Relaxed structures from a DFT study of interstitial H near the interface of Al2O3 on In-terminated InP(001)

They can include metastable forms and reference structures, such as a clean host or a free molecule. Learned potentials proposed many of the starting structures, and made any amorphous part.

A periodic cell (Al58H3In56O98P48, charge +1), relaxed in HSE06:
263
Lattice="11.8136 0 0 0 11.8136 0 0.3338 0.4991 31.6408" pbc="T T T"
In 6.379 5.515 0.02
O 7.325 10.642 0.122
In 5.718 0.22 0.24
In 0.187 11.64 0.165
In 2.718 2.803 0.288
In 8.979 3.014 0.264
In 0.01 5.796 0.324
In 8.638 9.206 0.746
In 2.951 9.131 0.927
P 4.428 4.473 1.444
P 7.38 1.635 1.664
P 7.319 7.293 1.718
P 10.26 4.544 1.83
P 1.411 7.378 1.772
P 1.322 1.432 1.861
P 10.432 10.501 1.866
P 4.548 10.6 2.047
In 5.878 3.103 3.119
In 3.051 5.919 3.134
In 8.851 0.182 3.211
In 11.77 3.036 3.273
In 8.802 6.005 3.329
In 5.947 8.885 3.293
In 11.793 8.934 3.32
In 2.901 0.155 3.402
P 4.466 1.659 4.716
P 1.521 4.522 4.656
P 7.314 4.513 4.728
P 4.404 7.442 4.697
P 7.436 10.436 4.686
P 10.291 1.608 4.763
P 10.321 7.464 4.76
P 1.458 10.408 4.788
In 5.931 0.117 6.157
In 11.795 0.125 6.217
In 2.98 3.097 6.207
In 8.825 3.084 6.226
In 5.901 6.024 6.217
In 11.866 5.998 6.181
In 2.97 8.949 6.219
In 8.883 9.003 6.222
P 4.45 10.465 7.648
P 1.489 1.614 7.657
P 7.375 1.588 7.686
P 4.432 4.569 7.697
P 10.35 4.559 7.655
P 1.486 7.494 7.683
P 7.386 7.525 7.664
P 10.342 10.471 7.702
In 2.977 0.143 9.132
In 11.832 3.093 9.146
In 8.895 6.066 9.132
In 8.877 0.147 9.172
In 5.925 3.1 9.158
In 2.974 6.05 9.171
In 5.925 9.012 9.152
In 11.834 8.997 9.155
P 4.439 1.634 10.617
P 10.367 1.625 10.634
P 1.471 4.6 10.624
P 7.416 4.601 10.607
P 4.464 7.524 10.63
P 10.365 7.527 10.632
P 1.482 10.501 10.612
P 7.4 10.484 10.633
In 5.96 0.201 12.09
In 2.968 3.138 12.072
In 8.914 3.152 12.08
In 5.972 6.081 12.122
In 11.842 6.077 12.14
In 2.953 9.004 12.054
In 8.889 9.011 12.097
In 11.843 11.974 12.136
P 7.437 1.711 13.549
P 4.443 10.493 13.465
P 1.483 1.718 13.57
P 4.462 4.595 13.555
P 10.375 4.593 13.615
P 7.473 7.531 13.623
P 1.498 7.585 13.608
P 10.329 10.493 13.59
In 5.981 9.13 14.947
In 3.024 12.02 14.901
In 8.905 0.246 15.037
In 3 6.075 15.022
In 5.931 3.139 15.052
In 11.837 3.156 15.145
In 11.762 9.001 15.099
In 8.942 6.038 15.151
P 4.621 1.45 16.444
P 4.597 7.553 16.417
P 1.397 10.715 16.362
P 7.271 10.732 16.446
P 10.39 1.619 16.616
P 7.405 4.558 16.617
P 1.555 4.668 16.568
P 10.478 7.425 16.715
In 2.961 9.092 17.424
In 8.808 9.094 17.527
In 3.039 2.922 17.653
In 6.316 6.428 17.95
In 0.32 0.45 18.149
In 8.828 2.968 18.116
In 6.043 0.342 18.437
In 0.466 6.157 18.419
O 1.486 7.936 18.356
O 7.281 8.103 18.594
O 1.493 2.037 18.788
O 7.754 1.408 19.128
O 4.407 3.331 19.156
H 9.613 4.021 19.238
O 2.689 10.133 19.276
O 8.62 10.224 19.337
O 4.319 0.694 19.749
O 3.371 6.012 19.669
Al 1.308 8.999 19.728
O 5.632 10.265 19.797
O 0.68 4.617 19.898
Al 7.128 9.3 19.901
Al 4.572 4.832 19.999
O 6.054 5.826 19.961
O 11.422 9.364 19.983
O 11.509 11.807 20.066
Al 1.099 2.938 20.24
Al 10.086 10.66 20.305
Al 3.965 10.857 20.295
O 11.711 6.969 20.624
Al 4.357 2.251 20.734
Al 7.951 1.448 20.935
O 11.389 2.491 21.022
O 6.237 2.212 21.114
Al 3.068 6.832 21.133
O 2.257 8.353 21.09
O 2.568 2.964 21.238
O 9.504 0.467 21.314
Al 0.43 5.523 21.38
O 7.141 8.245 21.381
Al 6.177 6.729 21.519
Al 10.956 8.358 21.489
O 4.734 4.039 21.59
O 9.554 9.547 21.589
O 8.524 3.089 21.682
Al 11.349 0.803 21.751
O 3.15 10.695 21.959
Al 10.244 3.289 22.148
Al 6.684 3.705 22.101
O 2.09 5.682 22.131
O 4.523 6.954 22.134
O 7.292 12.008 22.137
O 4.258 1.209 22.328
O 10.924 4.92 22.407
O 1.192 0.941 22.54
O 6.922 5.468 22.538
Al 3.036 4.108 22.6
Al 2.139 9.301 22.598
O 9.854 7.414 22.662
Al 8.454 8.588 22.663
O 0.327 9.095 22.655
Al 5.939 1.135 22.777
Al 2.819 0.379 22.96
Al 8.922 11.571 23.004
O 10.81 11.502 23.184
O 10.936 2.371 23.495
O 6.497 2.73 23.56
Al 10.276 6.05 23.663
O 1.578 3.772 23.796
O 2.85 8.15 23.776
O 8.498 10.012 23.833
O 4.108 4.827 23.858
Al 3.775 6.622 23.929
Al 11.751 10.266 23.939
Al 0.976 2.077 23.961
O 7.587 7.727 24.045
O 8.791 1.14 24.194
Al 7.321 6.006 24.21
O 1.761 10.386 24.205
O 6.105 0.494 24.529
O 2.739 1.321 24.493
O 8.956 5.202 24.454
O 11.697 6.401 24.668
Al 7.285 1.793 24.799
Al 1.17 5.144 24.91
O 5.213 6.854 24.927
Al 10.255 1.7 25.128
Al 2.363 9.038 25.229
Al 8.166 8.998 25.263
O 12.029 1.446 25.44
Al 4.997 4.798 25.397
O 6.777 4.86 25.442
O 2.606 5.995 25.442
O 10.987 9.614 25.379
O 6.307 9.617 25.64
O 9.434 7.609 25.832
Al 8.497 4.164 25.932
Al 3.617 1.575 25.999
O 10.184 3.371 26.019
Al 11.364 7.845 25.951
Al 5.971 11.323 25.966
O 4.551 3.149 26.112
Al 5.34 8.205 26.064
O 7.775 2.534 26.279
O 3.704 8.884 26.334
O 1.251 8.368 26.385
O 9.722 0.506 26.526
O 1.009 4.39 26.513
O 4.501 11.988 26.671
O 8.579 9.786 26.855
Al 10.322 10.566 26.854
Al 0.692 1.039 27.059
O 4.502 5.49 27.094
Al 2.58 5.229 27.198
O 2.333 1.599 27.262
Al 11.395 3.681 27.286
O 11.142 6.643 27.338
Al 9.392 6.659 27.311
O 6.576 7.553 27.272
O 6.841 12.102 27.323
O 12.039 11.244 27.359
O 8.708 5.061 27.502
Al 8.369 1.199 27.582
Al 2.608 8.247 27.768
Al 4.804 3.78 27.852
Al 7.743 8.753 28.048
O 11.526 2.106 28.114
O 1.938 6.578 28.245
O 10.828 9.382 28.188
Al 5.579 6.389 28.309
Al 5.325 0.559 28.434
O 3.077 3.929 28.371
O 4.284 7.809 28.48
O 4.86 2.241 28.632
O 6.24 4.652 28.589
Al 12.093 6.221 28.726
O 8.912 7.592 28.698
O 8.762 2.609 28.753
O 2.004 9.634 28.834
Al 3.05 2.038 28.855
Al 7.947 4.18 28.92
O 11.708 4.505 28.883
Al 12.1 10.404 28.953
O 6.685 9.625 29.134
O 9.022 12.005 29.063
O 3.655 12.056 29.217
Al 10.376 1.377 29.377
Al 10.268 8.499 29.625
Al 5.323 8.609 29.678
Al 3.036 10.62 29.902
O 11.656 11.957 29.867
O 6.345 12.114 29.871
O 6.02 7.006 30.006
Al 7.799 10.977 29.982
O 11.324 6.995 30.114
O 1.942 2.329 30.213
Al 0.538 3.434 30.17
O 9.024 9.531 30.336
O 11.649 9.464 30.543
O 8.101 4.708 30.641
O 10.841 2.554 30.744
O 4.241 9.53 30.651
H 0.578 8.957 30.867
O 1.312 4.608 31.267
O 2.139 10.914 31.384
H 4.586 2.079 31.613

A periodic cell (Al58H3In56O98P48, charge +1), relaxed in HSE06:
263
Lattice="11.8136 0 0 0 11.8136 0 0.3338 0.4991 31.6408" pbc="T T T"
In 6.406 5.536 0.021
In 0.35 0.083 0.088
O 7.319 10.65 0.131
In 5.722 0.236 0.236
In 2.76 2.893 0.303
In 9.001 3.036 0.263
In 0.049 5.891 0.259
In 8.616 9.223 0.787
In 2.907 9.154 0.914
P 4.461 4.528 1.469
P 7.388 1.657 1.649
P 7.312 7.308 1.742
P 10.298 4.601 1.783
P 1.42 7.392 1.793
P 10.498 10.559 1.762
P 1.383 1.535 1.905
P 4.531 10.618 2.025
In 5.9 3.125 3.123
In 8.886 0.186 3.161
In 3.06 5.958 3.154
In 11.763 3.109 3.279
In 8.831 6.02 3.32
In 5.937 8.92 3.293
In 11.784 8.985 3.285
In 2.928 0.178 3.416
P 10.3 1.627 4.735
P 4.488 1.686 4.723
P 7.337 4.535 4.724
P 1.535 4.555 4.671
P 4.415 7.474 4.712
P 10.337 7.5 4.743
P 7.457 10.463 4.661
P 1.462 10.433 4.777
In 5.956 0.137 6.15
In 11.802 0.152 6.205
In 2.99 3.116 6.211
In 8.839 3.094 6.217
In 5.919 6.045 6.214
In 11.875 6.036 6.179
In 2.971 8.979 6.219
In 8.891 9.023 6.209
P 10.361 4.579 7.645
P 4.465 10.489 7.64
P 1.497 1.631 7.654
P 7.391 1.607 7.685
P 4.446 4.59 7.694
P 1.495 7.521 7.687
P 7.4 7.546 7.661
P 10.35 10.493 7.69
In 2.987 0.159 9.128
In 11.839 3.113 9.141
In 8.904 6.08 9.127
In 5.932 9.029 9.147
In 8.888 0.161 9.171
In 5.934 3.116 9.155
In 2.983 6.067 9.168
In 11.836 9.02 9.153
P 4.447 1.649 10.614
P 10.377 1.641 10.631
P 1.48 4.615 10.62
P 7.425 4.616 10.604
P 4.473 7.539 10.627
P 10.372 7.542 10.628
P 1.491 10.518 10.61
P 7.408 10.498 10.63
In 5.965 0.212 12.087
In 2.972 3.149 12.071
In 8.919 3.163 12.078
In 5.977 6.092 12.12
In 11.847 6.088 12.137
In 2.957 9.015 12.052
In 8.893 9.02 12.096
In 11.849 11.987 12.135
P 7.442 1.72 13.548
P 4.448 10.502 13.463
P 1.489 1.728 13.571
P 4.467 4.604 13.554
P 10.381 4.602 13.613
P 7.478 7.54 13.623
P 1.502 7.594 13.606
P 10.334 10.502 13.587
In 5.982 9.135 14.947
In 3.027 12.025 14.901
In 8.907 0.251 15.036
In 3.001 6.08 15.022
In 5.933 3.143 15.051
In 11.838 3.161 15.145
In 11.763 9.005 15.097
In 8.945 6.043 15.151
P 4.623 1.452 16.443
P 4.598 7.556 16.418
P 1.4 10.716 16.361
P 7.273 10.735 16.447
P 10.392 1.622 16.616
P 7.409 4.559 16.616
P 1.558 4.669 16.57
P 10.482 7.427 16.714
In 2.96 9.09 17.426
In 8.806 9.092 17.525
In 3.037 2.918 17.653
In 6.314 6.423 17.95
In 0.317 0.445 18.148
In 8.826 2.965 18.12
In 6.041 0.337 18.438
In 0.47 6.151 18.425
O 1.486 7.932 18.357
O 7.281 8.097 18.593
O 1.491 2.03 18.787
O 7.753 1.402 19.13
O 4.405 3.321 19.158
H 9.607 4.017 19.246
O 2.687 10.128 19.28
O 8.618 10.216 19.338
O 3.363 5.998 19.671
Al 1.307 8.993 19.731
O 4.318 0.685 19.751
O 5.63 10.255 19.799
O 0.676 4.605 19.901
Al 7.126 9.291 19.902
Al 4.568 4.822 20
O 6.048 5.819 19.96
O 11.42 9.352 19.988
O 11.506 11.796 20.064
Al 1.097 2.927 20.242
Al 10.084 10.648 20.306
Al 3.965 10.847 20.299
O 11.707 6.955 20.626
Al 4.355 2.241 20.736
Al 7.949 1.436 20.937
O 11.388 2.477 21.026
O 6.234 2.199 21.118
Al 3.062 6.819 21.136
O 2.254 8.341 21.092
O 2.565 2.95 21.24
O 9.502 0.454 21.315
Al 0.424 5.509 21.384
O 7.136 8.233 21.38
Al 6.172 6.717 21.521
Al 10.952 8.344 21.491
O 4.73 4.027 21.59
O 9.549 9.533 21.589
O 8.521 3.075 21.687
Al 11.348 0.789 21.752
O 3.149 10.682 21.964
Al 6.68 3.691 22.105
O 2.085 5.668 22.134
O 4.518 6.938 22.137
O 7.29 11.994 22.138
Al 10.241 3.272 22.152
O 4.255 1.198 22.332
O 10.917 4.905 22.409
O 1.19 0.925 22.544
O 6.917 5.455 22.54
Al 3.03 4.092 22.602
Al 2.136 9.287 22.602
O 9.848 7.399 22.663
Al 8.448 8.573 22.662
O 0.323 9.08 22.657
Al 5.937 1.121 22.78
Al 2.817 0.366 22.965
Al 8.919 11.555 23.004
O 10.807 11.487 23.184
O 10.933 2.354 23.501
O 6.495 2.715 23.564
Al 10.267 6.035 23.664
O 1.572 3.754 23.796
O 2.845 8.132 23.776
O 8.493 9.997 23.832
O 4.102 4.807 23.861
Al 3.767 6.602 23.929
Al 11.747 10.25 23.941
Al 0.971 2.06 23.966
O 7.575 7.713 24.044
O 8.788 1.122 24.196
Al 7.31 5.992 24.213
O 1.756 10.368 24.21
O 6.102 0.478 24.532
O 2.733 1.305 24.5
O 8.947 5.189 24.458
O 11.692 6.384 24.663
Al 7.283 1.777 24.802
Al 1.162 5.127 24.91
O 5.206 6.832 24.929
Al 10.25 1.678 25.133
Al 2.357 9.016 25.231
Al 8.164 8.985 25.262
O 12.024 1.423 25.446
Al 4.986 4.783 25.405
O 6.766 4.843 25.445
O 2.599 5.975 25.444
O 10.98 9.6 25.381
O 6.302 9.604 25.643
O 9.419 7.599 25.83
Al 8.489 4.148 25.936
Al 3.606 1.56 26.009
O 10.176 3.35 26.022
Al 11.354 7.83 25.951
Al 5.969 11.31 25.971
O 4.532 3.138 26.125
Al 5.335 8.189 26.056
O 7.769 2.518 26.283
O 3.7 8.859 26.334
O 1.243 8.347 26.383
O 9.716 0.487 26.53
O 1.006 4.362 26.51
O 4.499 11.976 26.676
O 8.572 9.775 26.858
Al 10.319 10.543 26.865
Al 0.685 1.008 27.064
O 4.485 5.471 27.107
Al 2.568 5.206 27.203
O 2.323 1.579 27.275
Al 11.392 3.648 27.283
Al 9.375 6.648 27.31
O 11.124 6.61 27.314
O 6.557 7.54 27.272
O 6.839 12.089 27.33
O 12.024 11.218 27.379
O 8.693 5.049 27.503
Al 8.368 1.186 27.591
Al 2.603 8.227 27.77
Al 4.789 3.768 27.867
Al 7.721 8.743 28.04
O 11.516 2.073 28.117
O 1.922 6.558 28.242
O 10.834 9.332 28.181
Al 5.565 6.378 28.317
Al 5.323 0.549 28.436
O 3.058 3.908 28.398
O 4.271 7.789 28.494
O 4.851 2.228 28.641
O 6.226 4.642 28.6
Al 12.072 6.202 28.703
O 8.887 7.585 28.693
O 8.752 2.596 28.765
O 2.017 9.629 28.807
Al 3.04 2.014 28.872
Al 7.938 4.171 28.923
O 11.705 4.482 28.87
Al 12.108 10.347 28.964
O 6.679 9.616 29.142
O 9.023 11.987 29.071
O 3.654 12.047 29.219
Al 10.389 1.339 29.39
Al 10.248 8.474 29.628
Al 5.311 8.601 29.686
Al 3.027 10.607 29.892
O 11.649 11.905 29.898
O 6.343 12.108 29.876
O 6.019 7.003 30.01
Al 7.797 10.962 29.993
O 11.26 6.939 30.076
O 1.902 2.283 30.239
Al 0.55 3.458 30.171
O 9.023 9.516 30.37
O 11.696 9.343 30.518
O 8.108 4.715 30.639
O 4.228 9.524 30.654
O 10.874 2.536 30.756
O 1.342 4.643 31.24
H 11.462 9.952 31.22
O 2.144 10.968 31.367
H 4.569 2.147 31.575

A periodic cell (Al58H3In56O98P48, net moment 1 μB), relaxed in HSE06:
263
Lattice="11.8136 0 0 0 11.8136 0 0.3338 0.4991 31.6408" pbc="T T T"
In 11.386 6.353 0.007
In 0.525 0.123 0.058
In 9.037 3.103 0.127
O 7.95 10.856 0.055
In 2.756 3.311 0.206
In 6.178 0.11 0.411
In 8.968 9.264 0.9
In 3.131 9.285 1.025
H 1.083 7.112 1.174
P 4.559 4.732 1.572
P 7.507 1.821 1.709
P 10.337 4.679 1.693
P 1.577 1.711 1.817
P 7.365 7.508 1.758
P 10.679 10.798 1.883
P 4.719 10.784 2.103
P 1.77 7.742 2.335
In 9.036 0.362 3.233
In 0.076 3.24 3.167
In 5.981 3.291 3.16
In 8.902 6.118 3.247
In 3.039 0.407 3.412
In 3.317 6.047 3.381
In 6.08 9.034 3.386
In 0.067 9.279 3.482
P 1.618 4.651 4.7
P 10.409 7.617 4.737
P 7.584 10.62 4.718
P 4.609 1.835 4.78
P 10.45 1.83 4.765
P 7.448 4.681 4.76
P 4.589 7.645 4.884
P 1.64 10.677 4.888
In 6.062 0.265 6.195
In 8.949 3.243 6.241
In 0.141 6.161 6.174
In 8.992 9.128 6.237
In 0.094 0.344 6.262
In 3.066 3.233 6.253
In 6.071 6.162 6.308
In 3.077 9.137 6.307
P 7.498 1.741 7.714
P 1.596 1.774 7.741
P 4.537 4.703 7.731
P 10.46 4.716 7.687
P 1.571 7.639 7.707
P 7.526 7.675 7.742
P 4.577 10.632 7.716
P 10.453 10.619 7.703
In 3.066 0.269 9.186
In 8.97 0.261 9.185
In 0.096 3.239 9.189
In 6.011 3.214 9.184
In 3.053 6.172 9.184
In 9.003 6.185 9.184
In 6.018 9.135 9.198
In 11.908 9.126 9.172
P 7.498 4.711 10.634
P 1.558 10.61 10.642
P 10.447 1.737 10.657
P 4.528 1.753 10.659
P 1.558 4.726 10.661
P 4.541 7.631 10.652
P 10.458 7.65 10.675
P 7.495 10.602 10.665
In 6.025 0.288 12.116
In 3.026 3.232 12.101
In 8.97 3.236 12.101
In 6.029 6.166 12.14
In 3.005 9.084 12.071
In 8.949 9.102 12.129
In 11.897 0.25 12.157
In 11.907 6.171 12.173
P 4.498 10.566 13.472
P 1.535 1.799 13.591
P 7.495 1.791 13.572
P 4.519 4.679 13.58
P 10.43 4.671 13.631
P 7.526 7.607 13.641
P 1.556 7.667 13.637
P 10.387 10.577 13.617
In 3.057 0.256 14.904
In 3.031 6.129 15.043
In 6.007 9.18 14.959
In 8.934 0.303 15.059
In 5.967 3.194 15.067
In 11.791 9.051 15.119
In 11.859 3.207 15.165
In 8.98 6.095 15.166
P 4.653 1.49 16.437
P 4.623 7.599 16.43
P 1.436 10.754 16.366
P 7.295 10.774 16.452
P 10.412 1.665 16.637
P 7.451 4.59 16.623
P 1.584 4.707 16.576
P 10.514 7.465 16.725
In 2.97 9.113 17.442
In 8.815 9.11 17.519
In 3.033 2.925 17.638
In 6.319 6.424 17.949
In 0.309 0.434 18.156
In 8.828 2.975 18.152
O 1.486 7.95 18.345
In 6.028 0.34 18.438
In 0.503 6.152 18.455
O 7.289 8.102 18.567
O 1.487 2.024 18.756
O 7.748 1.395 19.119
O 4.398 3.304 19.143
H 9.577 4.036 19.288
O 2.669 10.125 19.298
O 8.602 10.219 19.33
O 4.294 0.66 19.731
O 3.299 5.957 19.666
Al 1.294 8.99 19.734
O 5.613 10.241 19.781
O 0.647 4.57 19.891
O 6 5.816 19.938
Al 7.113 9.28 19.888
Al 4.532 4.805 19.991
O 11.4 9.324 19.98
O 11.494 11.77 20.064
Al 1.077 2.896 20.219
Al 10.069 10.631 20.304
Al 3.955 10.828 20.311
O 11.687 6.915 20.6
Al 4.335 2.211 20.721
Al 7.913 1.398 20.93
O 11.363 2.438 20.98
O 6.201 2.158 21.094
Al 3.014 6.775 21.141
O 2.222 8.306 21.087
O 2.545 2.9 21.21
O 9.477 0.422 21.305
O 7.097 8.206 21.343
Al 0.374 5.464 21.379
Al 6.134 6.691 21.516
Al 10.92 8.306 21.47
O 4.693 3.987 21.571
O 9.519 9.506 21.569
O 8.479 3.03 21.67
Al 11.319 0.77 21.773
O 3.137 10.621 21.974
Al 10.202 3.219 22.105
Al 6.635 3.642 22.1
O 2.038 5.614 22.125
O 4.473 6.869 22.122
O 7.248 11.932 22.101
O 4.227 1.14 22.311
O 10.847 4.853 22.371
O 1.185 0.87 22.524
O 6.854 5.405 22.518
Al 2.997 4.04 22.575
O 9.798 7.349 22.594
Al 8.409 8.531 22.634
Al 2.106 9.229 22.615
O 0.286 9.019 22.654
Al 5.899 1.038 22.782
Al 8.89 11.487 22.972
Al 2.804 12.115 22.964
O 10.785 11.427 23.172
O 10.909 2.261 23.419
O 6.437 2.637 23.541
Al 10.159 5.985 23.616
O 1.535 3.687 23.738
O 2.818 8.063 23.771
O 8.46 9.947 23.804
Al 0.963 2.001 23.931
O 4.068 4.707 23.861
Al 11.704 10.184 23.946
Al 3.736 6.518 23.959
O 7.518 7.67 23.968
O 8.752 1.077 24.121
Al 7.144 5.979 24.217
O 1.712 10.283 24.221
O 8.845 5.163 24.428
O 2.724 1.196 24.513
O 11.638 6.325 24.549
O 6.084 0.395 24.553
Al 7.253 1.7 24.767
Al 1.101 5.069 24.841
O 5.226 6.802 24.849
Al 10.204 1.61 25.076
Al 2.307 8.918 25.237
Al 8.078 8.931 25.232
O 11.99 1.397 25.389
Al 4.946 4.536 25.387
O 6.689 4.734 25.392
O 2.529 5.917 25.372
O 10.913 9.533 25.372
O 6.264 9.533 25.542
O 9.347 7.572 25.706
Al 11.267 7.729 25.827
Al 8.419 4.1 25.885
Al 3.632 1.362 26.034
O 10.12 3.285 25.96
Al 5.304 8.14 26.024
Al 6.02 11.214 26.031
O 4.535 2.937 26.12
O 7.74 2.465 26.211
O 0.965 4.238 26.417
O 1.144 8.271 26.365
O 3.628 8.7 26.36
O 9.657 0.444 26.46
O 4.511 11.784 26.705
O 8.484 9.722 26.822
Al 10.179 10.494 26.835
Al 0.691 0.925 26.963
O 4.409 5.288 27.012
Al 2.53 5.041 27.137
O 10.99 6.467 27.111
Al 11.349 3.534 27.207
Al 9.231 6.623 27.187
O 6.428 7.449 27.238
O 11.995 11.133 27.211
O 2.33 1.381 27.271
O 8.551 5.029 27.418
O 6.878 12.05 27.393
Al 8.355 1.277 27.57
Al 2.5 8.034 27.74
Al 4.734 3.594 27.889
O 11.495 1.945 28.023
O 1.812 6.381 28.098
Al 7.527 8.873 28.169
O 2.99 3.733 28.349
Al 5.456 6.299 28.263
O 10.708 9.415 28.353
Al 11.957 6.08 28.492
Al 5.333 12.087 28.52
O 4.818 2.01 28.608
O 6.071 4.602 28.644
O 4.047 7.5 28.558
O 8.7 7.489 28.563
O 5.944 9.696 28.561
O 8.458 2.664 28.731
Al 0.319 10.324 28.743
O 11.63 4.368 28.78
Al 3.013 1.835 28.901
Al 7.806 4.243 28.898
O 1.9 9.467 28.862
O 9.184 12.127 29.007
O 3.629 11.864 29.297
Al 10.648 1.178 29.409
Al 5.092 8.535 29.538
Al 9.865 8.404 29.581
O 11.166 6.997 29.682
O 8.343 9.544 29.67
O 6.043 7.083 29.924
O 11.759 11.656 29.899
Al 2.942 10.444 29.96
Al 8.014 11.213 29.954
O 6.412 12.011 30.022
O 1.71 2.056 30.118
Al 0.571 3.431 30.119
O 8.087 4.83 30.606
O 10.892 2.458 30.697
O 4.115 9.34 30.713
H 4.304 3.071 30.847
O 1.289 4.635 31.153
O 10.335 8.559 31.296
O 2.121 10.824 31.462
In 6.771 6.226 31.632
